Computed values

With DFT (LDA), we obtain for rock-salt silver chloride a hole effective mass (harmonic mean over directions) of 0.579 m_0.
With mBEEF, we obtain for orthorhombic TiYNO2 [I212121, no. 24] a hole effective mass (harmonic mean over directions) of 0.883 m_0.
Calculations on monoclinic SnGa3CN3 [Pm, no. 6] with DFT-r2SCAN yield a hole effective mass (harmonic mean over directions) of 0.375 m_0.
With DFT-PBEsol, we obtain for tetragonal CdBeGeS4 [I-4, no. 82] a hole effective mass (harmonic mean over directions) of 0.455 m_0, a G_VRH of 26.16 GPa, a Hill-averaged Young's modulus of 66.74 GPa, a c11 of 74.65 GPa, a c12 of 32.69 GPa and a c13 of 41.52 GPa.
With optB88-vdW, we obtain for orthorhombic Al3GaP3N [Pmm2, no. 25] a hole effective mass (harmonic mean over directions) of 0.328 m_0.
With N12, we obtain for rhombohedral PdKCsH2 [R3m, no. 160] a hole effective mass (harmonic mean over directions) of 2.893 m_0.
Calculations on tetragonal Pb2F2ClBr [P4mm, no. 99] with AM05 yield a hole effective mass (harmonic mean over directions) of 1.193 m_0.
Calculations on hexagonal AgRbSe [P63/mmc, no. 194] with SCAN yield a hole effective mass (harmonic mean over directions) of 0.142 m_0.
With DFT (LDA), we obtain for tetragonal TlCs4Cl5 [I4, no. 79] (remark: doubtful) a hole effective mass (harmonic mean over directions) of 1.607 m_0.
With DFT (LDA), we obtain for tetragonal TcKRb2O4 [I-4, no. 82] (remark: doubtful) a hole effective mass (harmonic mean over directions) of 5.372 m_0.
With mTASK, we obtain for trigonal InGeO3 [P-31m, no. 162] a hole effective mass (harmonic mean over directions) of 0.815 m_0.
Calculations on tetragonal MgSr4Te5 [I4/mmm, no. 139] with DFT-PBEsol yield a hole effective mass (harmonic mean over directions) of 0.348 m_0, a G_VRH of 22.16 GPa, a Hill-averaged Young's modulus of 55.39 GPa, a c11 of 64.18 GPa and a c12 of 32.60 GPa.
Calculations on ZnMg3SeTe3 [Pmm2] with r2SCAN+rVV10 yield a hole effective mass (harmonic mean over directions) of 0.698 m_0.
With PBEsol+D3(BJ), we obtain for rhombohedral Li4AgNBr2 [R-3m, no. 166] a hole effective mass (harmonic mean over directions) of 0.906 m_0.
Calculations on hexagonal RhAuO2 [P63/mmc, no. 194] with r2SCAN+rVV10 yield a hole effective mass (harmonic mean over directions) of 4.100 m_0.
With DFT (LDA), we obtain for monoclinic Cd2Na2RbCsO4 [Cm, no. 8] a hole effective mass (harmonic mean over directions) of 2.105 m_0 and an E_mix (ref. CsNaCdO2 and RbNaCdO2, both C2/m) of 2.574 meV/atom.